DFT results

triclinic Na₃Fe₂O₃(PO₄) (P1); PBE; ρ: 2.76 g/cc; E_compound − E_competing phases: 5 meV atom⁻¹; cohesion energy: 4.78 eV per atom
cubic Sr₂ZnH₆ (Fm3̄m); r2SCAN; ρ: 3.87 g/cc; E_compound − E_competing phases: 69 meV atom⁻¹; cohesion energy: 2.55 eV per atom
MgHAsO4 (P2/c); r2SCAN+D3; ρ: 4.63 g/cc; E_compound − E_competing phases: 65 meV atom⁻¹
triclinic Hf₄Ta₂O₁₃ (P1̄); r2SCAN; ρ: 10.62 g/cc; E_compound − E_competing phases: 12 meV atom⁻¹; cohesion energy: 7.65 eV per atom
tetragonal BaIr₂Ge₂ (I4/mmm); PBE; ρ: 10.28 g/cc; E_compound − E_competing phases: -82 meV atom⁻¹; cohesion energy: 5.41 eV per atom; total DOS at the Fermi energy: 0.23 per eV per atom
HfS2 (P-3m1); PBE; ρ: 5.08 g/cc; E_compound − E_competing phases: -85 meV atom⁻¹; cohesion energy: 5.75 eV per atom; vs lab value: density = 6 g/cm³ (hexagonal)
triclinic AgMnF₄ (P1̄); PBE; ρ: 4.21 g/cc; E_compound − E_competing phases: 22 meV atom⁻¹; cohesion energy: 3.80 eV per atom
monoclinic Ba₂SrPb₂O₇ (Cm); r2SCAN; ρ: 7.45 g/cc; E_compound − E_competing phases: 17 meV atom⁻¹; cohesion energy: 4.71 eV per atom
tetragonal Na₄IrO₄ (I4/m); r2SCAN; ρ: 4.87 g/cc; cohesion energy: 3.97 eV per atom
tetragonal Li₂MnAgP₂ (I4̄2d); r2SCAN; ρ: 4.03 g/cc; E_compound − E_competing phases: 61 meV atom⁻¹; cohesion energy: 3.20 eV per atom; total DOS at the Fermi energy: 0.23 per eV per atom
ErRh2Cd (Fm-3m); r2SCAN; ρ: 11.53 g/cc; E_compound − E_competing phases: 27 meV atom⁻¹; total DOS at the Fermi energy: 0.52 per eV per atom
tetragonal V₄C₂N (P4₁22); r2SCAN; ρ: 5.82 g/cc; E_compound − E_competing phases: 42 meV atom⁻¹; cohesion energy: 6.34 eV per atom; total DOS at the Fermi energy: 0.65 per eV per atom
rhombohedral K₇TbTe₂ (R3̄m); r2SCAN+rVV10; ρ: 2.01 g/cc; total DOS at the Fermi energy: 0.592 per eV per atom
trigonal Ag₂MnCl₄ (P3̄m1); r2SCAN+U+rVV10; ρ: 4.13 g/cc; E_compound − E_competing phases: 86 meV atom⁻¹
monoclinic Pb₃WO₆ (P2₁/c); r2SCAN; ρ: 9.75 g/cc; E_compound − E_competing phases: 66 meV atom⁻¹; cohesion energy: 5.03 eV per atom
B20 RhGe; r2SCAN; ρ: 9.87 g/cc; E_compound − E_competing phases: 66 meV atom⁻¹; cohesion energy: 5.15 eV per atom; total DOS at the Fermi energy: 0.15 per eV per atom; vs lab value: RhGe (Pnma): density = 9.8 g/cm³